According to HSE06+D3(BJ), PdNb2S4Se2 [C2/m, monoclinic] (+0.5% uniaxial strain along [010]) has a volume per atom of 18.7 Å³ per atom.

At the PET-OMat-S (machine-learned potential) level, Sc2CdGa3 [P3m1, trigonal] shows a bulk modulus K of 74 GPa.